Computed values

1. OH-terminated m-HfO2(-111) (terminal OH: 2.3 nm⁻², bridging OH: 2.3 nm⁻²), surface Hf atom (bonded to 7 O; 1.5 Å below the adsorbate-free surface's top heavy atom) beside intact adsorbed WCl6, at a coverage of 0.76/nm²: r2SCAN+rVV10 (remark: at best metastable, as a reacted form is lower; a bond of the surface opens) shortest bond length Hf-O 1.97 Å, longest bond length Hf-O 2.23 Å